an O vacancy with added H near the interface of amorphous SiO2 on amorphous InGaZnO4 (model 2), 1.7 Å into the amorphous SiO2 from interface 1
functional: HSE06 hybrid DFT
remark: one site in one model; shallow levels aren't counted; the passivant doesn't stay bonded at the defect; includes a wider rearrangement of the stack; its depth differs with its charge
stable charge with the Fermi level at the VBM of amorphous InGaZnO4: 3 e
stable charge with the Fermi level at the CBM of amorphous InGaZnO4: -1 e

O vacancy with 2 added H atoms near the amorphous Al2O3/amorphous InGaZnO4 interface, 1.5 Å into the amorphous InGaZnO4 from interface 1
functional: HSE06 hybrid DFT
remark: one site in one model; shallow levels aren't counted; the passivant doesn't stay bonded at the defect; includes a wider rearrangement of the stack
stable charge with the Fermi level at the VBM of amorphous InGaZnO4: 4 e
stable charge with the Fermi level at the CBM of amorphous InGaZnO4: 2 e

interstitial O near the a-HfO2/a-InGaZnO4 interface, 0.5 Å into the amorphous HfO2 from interface 1, bonded to 1 O + 1 Zn at charge +2, bonded to 1 Hf + 1 In + 1 Zn at charge -2
functional: r2SCAN meta-GGA
remark: one site in one model; shallow levels aren't counted; includes a wider rearrangement of the stack; the defect moves or rebonds away from this site; its depth differs with its charge
stable charge with the Fermi level at the VBM of amorphous InGaZnO4: 1 e
stable charge with the Fermi level at the CBM of amorphous InGaZnO4: -2 e